{"formula": "tetragonal Sr2PdCuN", "sg": "P4/mmm", "xc": "r²SCAN", "ΔH_f [eV/atom]": -0.50}